Simulation summary

According to r2SCAN+rVV10, Hg3OCl4 in P2_13, #198 has a density of 6.51 g/cm³, an energy above competing phases of -3 meV/atom and a cohesive energy of 2.05 eV/atom. At the DFT (r2SCAN) level, La3Ni2Si3 in Cmcm, #63 shows a shear modulus of 25 GPa and a Young's modulus of 67 GPa. According to learned potential, on a structure that it relaxed and DFT didn't, a (111)-oriented surface of TaRu3 in Pm-3m, #221 has an adsorption energy of CO by a learned potential, on a structure that it relaxed and DFT didn't of -1.76 eV. At the DFT (r2SCAN) level, the (110) surface of Mg2Ir5AlB2 in P4/mbm (another cut) shows a surface energy of 2.3 J/m². According to hybrid DFT (HSE06), Na2BaSnS4 in I-42m, #121 has a computed least direct gap of 3.68 eV, a computed band gap with spin-orbit coupling of 3.63 eV, a density of 3.34 g/cm³ and an energy above competing phases of -14 meV/atom. In experiments on Na2BaSnS4 (tetragonal, I-42d), the band gap is 3.27 eV (single crystal) and the density is 3.498 g/cm³ (single crystal, calculated from X-ray cell). According to DFT (r2SCAN), V5Ge3B in P63/mcm has a formation energy of -0.5 eV per atom. According to hybrid DFT (HSE06), Ag2HgSnTe4 in I-42m, #121 has a magnetic moment of 0.0 μB per atom. At the DFT (r2SCAN) level, FeRh5Ga4 in P4/mmm shows a computed band gap of 0.0 eV. According to DFT (r2SCAN), a (10-17)-oriented surface of Y4TeS2 in R-3m, #166 has a work function of 2.9 eV. At the r2SCAN+rVV10 level, a (100)-oriented surface of Ca4Hf3TiO12 in I4mm, #107 (remark: perhaps lowered by a distortion) shows a surface energy of 1.4 J/m². According to DFT (r2SCAN), Zr3SbN in Cmcm, #63 has a bulk modulus of 150 GPa. According to DFT (r2SCAN), defect chalcopyrite ZnAl2Te4 has a magnetic moment of 0.0 μB per atom. At the DFT (r2SCAN) level, the (100) surface of Ag3Sn3Ge2P6 in I-43m shows a surface energy of 0.8 J/m². At the DFT (r2SCAN) level, Mn5Ni8Sn3 in Pm-3m, #221 shows a largest atomic moment of 3.96 μB, a magnetisation of 1.26 T, a size of the spin polarisation at Fermi level of 43 % and a lead of parallel spins over the best other order of 40 meV per magnetic atom. At the r2SCAN+rVV10 level, Th3BSe2 in C2/m shows a density of 9.55 g/cm³, an energy above competing phases of -25 meV/atom, a cohesive energy of 6.49 eV/atom and a states at Fermi level of 0.38 per eV per atom. According to DFT (r2SCAN), LaAuO2 in P6_3/mmc, #194 has a density of 7.88 g/cm³, an energy above competing phases of 60 meV/atom and a cohesive energy of 5.61 eV/atom.